DFT results

1. Cu3La2PtY2 (Pmm2), ordering with Pmm2 symmetry, 75% of pairs unlike: DFT-PBEsol computed band gap 0.00 eV
2. CdCu2GeSe4 (Fmm2): DFT-HSE06 computed band gap 0.90 eV [observed: CdCu2GeSe4 (α, stannite type, I-42m): band gap = 1.29 eV]
3. Al8CoGa4La2Pt (I4/mmm): AM05 computed band gap 0.00 eV
4. C3Ge3Si8Sn2 (Pm), at p = 4.5 GPa: DFT-HSE06 computed band gap 0.00 eV
5. HgSe3Sn2 (I4/mmm): DFT-HSE06 computed band gap 0.00 eV
6. Co5Ni6Al (Immm): TM computed band gap 0.00 eV
7. CoGeMo2Ni3Si5 (P4mm): DFT-r2SCAN computed band gap 0.00 eV
8. GeO8SiTi2 (I-4m2): DFT-HSE06 computed band gap 4.42 eV
9. Ta7In (Cmmm): DFT-HSE06 computed band gap 0.00 eV
10. In6SSe3Te2 (P3m1): PBEsol+D3(BJ) (remark: doubtful: the gap is so narrow that the bands may be crossed or inverted) computed band gap 0.11 eV
11. MnFe2PdCo2 (P4mm): DFT-HSE06 computed band gap 0.00 eV
12. La3N6V2 (I4/mmm): DFT-HSE06 computed band gap 0.00 eV
13. CuMg4Pd3 (Cmmm): DFT-HSE06 computed band gap 0.00 eV
14. Ni4Pd (C2/m): DFT-PBEsol computed band gap 0.00 eV
15. BaCaSbBr (R-3m): LAK computed band gap 2.36 eV
16. CsVAs2O7 (C2), +3% biaxial strain in the (010) plane: CAM-B3LYP computed band gap 6.79 eV
17. LiZrPdAl (P42/mmc): DFT-r2SCAN computed band gap 0.00 eV
18. AuPd2V (Cmcm): DFT-HSE06 (remark: not the ground state) computed band gap 0.00 eV
19. Ag3NiPt2 (C2/m): r2SCAN+rVV10 computed band gap 0.00 eV
20. MoO8SiY2 (I-4): mBJ computed band gap 2.91 eV
21. Au4InSn2Sb (I4/mmm): DFT-HSE06 computed band gap 0.00 eV
22. C2Mo3 (Cmcm), using the Fe3C2 cell parameters: DFT (LDA) computed band gap 0.00 eV [observed: unstrained C2Mo3 (phase not stated): band gap = 0 eV (metallic, no gap)]
23. Fe3Ir2Ni6Pd (Pmm2), using the Fe3Co2PdNi6 cell parameters: DFT-r2SCAN computed band gap 0.00 eV
24. CuAs2O6 (P-1): DFT-HSE06 computed band gap 3.85 eV